Relaxed structures from a DFT study of CHCHO adsorbed on Ir(100)

They can include metastable forms and reference structures, such as a clean host or a free molecule. Learned potentials proposed many of the starting structures, and made any amorphous part.

A slab (C2H2Ir80O), relaxed in rev-vdW-DF2 with the first 48 atoms held:
85
Lattice="10.9144 0 0 0 10.9144 0 0 0 25" pbc="T T F"
Ir 0 0 6
Ir 2.729 0 6
Ir 5.457 0 6
Ir 8.186 0 6
Ir 0 2.729 6
Ir 2.729 2.729 6
Ir 5.457 2.729 6
Ir 8.186 2.729 6
Ir 0 5.457 6
Ir 2.729 5.457 6
Ir 5.457 5.457 6
Ir 8.186 5.457 6
Ir 0 8.186 6
Ir 2.729 8.186 6
Ir 5.457 8.186 6
Ir 8.186 8.186 6
Ir 1.364 1.364 7.929
Ir 4.093 1.364 7.929
Ir 6.822 1.364 7.929
Ir 9.55 1.364 7.929
Ir 1.364 4.093 7.929
Ir 4.093 4.093 7.929
Ir 6.822 4.093 7.929
Ir 9.55 4.093 7.929
Ir 1.364 6.822 7.929
Ir 4.093 6.822 7.929
Ir 6.822 6.822 7.929
Ir 9.55 6.822 7.929
Ir 1.364 9.55 7.929
Ir 4.093 9.55 7.929
Ir 6.822 9.55 7.929
Ir 9.55 9.55 7.929
Ir 0 0 9.859
Ir 2.729 0 9.859
Ir 5.457 0 9.859
Ir 8.186 0 9.859
Ir 0 2.729 9.859
Ir 2.729 2.729 9.859
Ir 5.457 2.729 9.859
Ir 8.186 2.729 9.859
Ir 0 5.457 9.859
Ir 2.729 5.457 9.859
Ir 5.457 5.457 9.859
Ir 8.186 5.457 9.859
Ir 0 8.186 9.859
Ir 2.729 8.186 9.859
Ir 5.457 8.186 9.859
Ir 8.186 8.186 9.859
Ir 1.366 1.365 11.81
Ir 4.102 1.359 11.803
Ir 6.823 1.366 11.816
Ir 9.543 1.368 11.805
Ir 1.369 4.092 11.827
Ir 4.099 4.087 11.809
Ir 6.826 4.094 11.819
Ir 9.562 4.112 11.833
Ir 1.365 6.825 11.839
Ir 4.081 6.82 11.825
Ir 6.818 6.815 11.81
Ir 9.558 6.829 11.829
Ir 4.077 9.533 11.831
Ir 9.555 9.542 11.824
Ir 1.364 9.553 11.826
Ir 6.816 9.555 11.806
Ir 2.731 0.011 13.634
Ir 5.457 0.003 13.636
Ir 8.181 0.006 13.637
Ir 10.909 0.024 13.629
Ir -0.001 2.708 13.633
Ir 2.74 2.708 13.628
Ir 5.459 2.724 13.636
Ir 8.188 2.728 13.638
Ir 5.458 5.448 13.637
Ir 8.174 5.457 13.643
Ir 5.474 8.187 13.636
Ir 8.146 8.19 13.635
Ir 2.773 5.429 13.705
Ir 10.88 5.44 13.742
Ir 2.805 8.193 13.702
Ir 10.8 8.231 13.696
O 1.3 7.973 15.245
C 1.493 5.536 15.277
C 0.856 6.75 15.632
H 1.405 4.712 15.994
H 0.132 6.808 16.454

A slab (C2H2Ir80O), relaxed in rev-vdW-DF2 with the first 48 atoms held:
85
Lattice="10.9144 0 0 0 10.9144 0 0 0 25" pbc="T T F"
Ir 0 0 6
Ir 2.729 0 6
Ir 5.457 0 6
Ir 8.186 0 6
Ir 0 2.729 6
Ir 2.729 2.729 6
Ir 5.457 2.729 6
Ir 8.186 2.729 6
Ir 0 5.457 6
Ir 2.729 5.457 6
Ir 5.457 5.457 6
Ir 8.186 5.457 6
Ir 0 8.186 6
Ir 2.729 8.186 6
Ir 5.457 8.186 6
Ir 8.186 8.186 6
Ir 1.364 1.364 7.929
Ir 4.093 1.364 7.929
Ir 6.822 1.364 7.929
Ir 9.55 1.364 7.929
Ir 1.364 4.093 7.929
Ir 4.093 4.093 7.929
Ir 6.822 4.093 7.929
Ir 9.55 4.093 7.929
Ir 1.364 6.822 7.929
Ir 4.093 6.822 7.929
Ir 6.822 6.822 7.929
Ir 9.55 6.822 7.929
Ir 1.364 9.55 7.929
Ir 4.093 9.55 7.929
Ir 6.822 9.55 7.929
Ir 9.55 9.55 7.929
Ir 0 0 9.859
Ir 2.729 0 9.859
Ir 5.457 0 9.859
Ir 8.186 0 9.859
Ir 0 2.729 9.859
Ir 2.729 2.729 9.859
Ir 5.457 2.729 9.859
Ir 8.186 2.729 9.859
Ir 0 5.457 9.859
Ir 2.729 5.457 9.859
Ir 5.457 5.457 9.859
Ir 8.186 5.457 9.859
Ir 0 8.186 9.859
Ir 2.729 8.186 9.859
Ir 5.457 8.186 9.859
Ir 8.186 8.186 9.859
Ir 1.37 1.358 11.812
Ir 4.098 1.366 11.822
Ir 6.83 1.372 11.832
Ir 9.548 1.366 11.823
Ir 1.352 4.096 11.836
Ir 4.089 4.087 11.818
Ir 6.824 4.087 11.822
Ir 9.548 4.102 11.836
Ir 1.343 6.799 11.844
Ir 4.08 6.823 11.812
Ir 6.813 6.825 11.801
Ir 9.55 6.825 11.819
Ir 1.369 9.54 11.808
Ir 4.092 9.551 11.816
Ir 6.812 9.559 11.808
Ir 9.548 9.551 11.812
Ir 5.457 -0.001 13.64
Ir 2.727 2.721 13.639
Ir 5.458 2.729 13.646
Ir 2.748 5.457 13.645
Ir 5.443 5.461 13.632
Ir 8.125 5.499 13.62
Ir 2.728 8.188 13.639
Ir 5.456 8.187 13.635
Ir 8.178 8.195 13.63
Ir 10.912 8.201 13.638
Ir 0.006 10.896 13.626
Ir 2.73 10.91 13.638
Ir 8.184 10.9 13.635
Ir 0.013 2.691 13.686
Ir 8.195 2.75 13.73
Ir 0.02 5.469 13.721
C 9.657 2.849 15.315
O 10.222 5.174 15.671
H 9.506 1.972 15.958
C 9.74 4.064 16.065
H 9.383 4.075 17.111

A slab (C2H2Ir80O), relaxed in rev-vdW-DF2 with the first 48 atoms held:
85
Lattice="10.9144 0 0 0 10.9144 0 0 0 25" pbc="T T F"
Ir 0 0 6
Ir 2.729 0 6
Ir 5.457 0 6
Ir 8.186 0 6
Ir 0 2.729 6
Ir 2.729 2.729 6
Ir 5.457 2.729 6
Ir 8.186 2.729 6
Ir 0 5.457 6
Ir 2.729 5.457 6
Ir 5.457 5.457 6
Ir 8.186 5.457 6
Ir 0 8.186 6
Ir 2.729 8.186 6
Ir 5.457 8.186 6
Ir 8.186 8.186 6
Ir 1.364 1.364 7.929
Ir 4.093 1.364 7.929
Ir 6.822 1.364 7.929
Ir 9.55 1.364 7.929
Ir 1.364 4.093 7.929
Ir 4.093 4.093 7.929
Ir 6.822 4.093 7.929
Ir 9.55 4.093 7.929
Ir 1.364 6.822 7.929
Ir 4.093 6.822 7.929
Ir 6.822 6.822 7.929
Ir 9.55 6.822 7.929
Ir 1.364 9.55 7.929
Ir 4.093 9.55 7.929
Ir 6.822 9.55 7.929
Ir 9.55 9.55 7.929
Ir 0 0 9.859
Ir 2.729 0 9.859
Ir 5.457 0 9.859
Ir 8.186 0 9.859
Ir 0 2.729 9.859
Ir 2.729 2.729 9.859
Ir 5.457 2.729 9.859
Ir 8.186 2.729 9.859
Ir 0 5.457 9.859
Ir 2.729 5.457 9.859
Ir 5.457 5.457 9.859
Ir 8.186 5.457 9.859
Ir 0 8.186 9.859
Ir 2.729 8.186 9.859
Ir 5.457 8.186 9.859
Ir 8.186 8.186 9.859
Ir 1.361 1.364 11.831
Ir 4.094 1.367 11.814
Ir 6.822 1.365 11.818
Ir 9.557 1.365 11.817
Ir 1.362 4.095 11.819
Ir 4.091 4.099 11.809
Ir 6.808 4.106 11.806
Ir 9.551 4.096 11.824
Ir 1.366 6.819 11.813
Ir 4.096 6.821 11.815
Ir 6.825 6.826 11.822
Ir 9.545 6.828 11.82
Ir 4.096 9.544 11.806
Ir 6.824 9.549 11.815
Ir 1.358 9.556 11.826
Ir 9.558 9.572 11.854
Ir 5.46 0 13.635
Ir 2.73 2.731 13.64
Ir 5.44 2.736 13.632
Ir 0 5.458 13.643
Ir 2.728 5.452 13.636
Ir 5.455 5.457 13.637
Ir 8.178 5.46 13.637
Ir 0.007 8.154 13.64
Ir 2.736 8.182 13.635
Ir 5.459 8.192 13.637
Ir 8.182 8.202 13.645
Ir 2.765 10.909 13.63
Ir 8.19 0.043 13.73
Ir 8.17 2.745 13.674
Ir 10.885 2.718 13.7
Ir 0.058 10.855 13.709
C 8.655 1.449 15.203
C 10.101 1.667 15.534
O 10.862 0.546 15.614
H 7.961 1.474 16.06
H 10.313 2.386 16.346
